Computed values

According to r2SCAN on HSE06 geometries, Ge on Zr's site next to Ge on Zr's site in monoclinic ZrO2 (space group P21/c) (charge +1, spin 1/2, about Ci symmetry, nucleus: Zr with 7 O at 2.01 to 2.31 Å, 2.26 Å from the atom with the most spin, mean of 2 alike) (remark: the isotropic part lacks core polarization; in a test radical the isotropic part was over 25% off the all-electron value) has a ⁹¹Zr dipolar hyperfine term T (A∥ = a$_{iso}$ + 2T) of -0.98 MHz.